DFT results

r2SCAN+rVV10 predicts that tricarbonyl(trimethylenemethane)ruthenium adsorbed on HfO₂(1̄11) (monoclinic, chlorinated, terminal Cl 2.3/nm², bridging Cl 6.9/nm²) (1.31 nm² cell) (remark: includes the strain of a crowded layer) has a difference in cell dipole moment, after minus before adsorption (positive if its positive end points outward) of 0.13 e Å, a ΔE_ZPE of adsorption of 0.01 eV and an entropy change on adsorption (harmonic approximation, 250 °C, 1 bar) of -172 J/(mol K).
r2SCAN+rVV10 predicts that the reaction Cu(dmap)2 → Cu(dmap)* + dmap* (Cu(dmap)2 = bis(1-dimethylamino-2-propoxo)copper) at a full inhibitor layer of aniline (bound by aniline → C6H6N* + ½ H2; 4.5 per nm²) on bare TiN(100) slab (1.78 nm² cell) (remark: not checked against measurements; a surface atom is drawn up, over an unknown barrier; from a constrained structure, not a true saddle; its electronic state is in doubt) has a surface reaction barrier starting from the adsorbed state of 4.65 eV.